Computed values

TiSi<sub>2</sub>(113) surface (#70), outer planes as cut: Si/Si/Si/Ti at depths of 0.0/0.2/0.8/1.0 Å, axes: 4.8 × 8.3 × 8.5 Å by r2SCAN+rVV10//rev-vdW-DF2 (remark: not checked against measurements) → work function 4.80 eV; vs measured: TiSi2 (Fddd): work function 3.95 eV
*CHCCHC + *O → *CCHCC + *OH on Ir(211) by r2SCAN+rVV10//rev-vdW-DF2 (remark: the same calculation in rev-vdW-DF2 missed its lab check) → activation barrier from the separately adsorbed reactants 1.78 eV
amorphous HfO<sub>2</sub> with 6.7 OH/nm², reaction [C4H10N]* + HfCl4 → Cl* + [C4H10N]HfCl3 at a full inhibitor layer of butylamine (bound by BuNH2 + OH* → C4H10N* + H2O; 4.2 per nm²), less one molecule per cell,, surface cell area 1.19 nm² by HSE06-D3(BJ)//r2SCAN+rVV10 (remark: not checked against measurements; from a constrained structure, not a true saddle; one patch of a glass that a learned potential made; the constraint may raise the top; the products lie above the transition state) → transition-state energy (relative to the separated reactants) -1.07 eV
amorphous Al2O3 with 7.2 OH per nm², reaction Ru(tmm)(CO)3 → Ru(tmm)(CO)2* + CO (Ru(tmm)(CO)3 = tricarbonyl(trimethylenemethane)ruthenium) at a full inhibitor layer of bis(dimethylamino)dimethylsilane (bound by SiMe2(NMe2)2 + H* → SiC4H12N* + C2H7N; 1.8 per nm²), less one molecule per cell,, 1.11 nm² cell by HSE06-D3(BJ)//r2SCAN+rVV10 (remark: not checked against measurements; one patch of a glass that a learned potential made; the slab has a lower form) → reaction energy (from the separated reactants to the adsorbed products) 0.00 eV, reaction energy (from the separated reactants to the separated products) 0.38 eV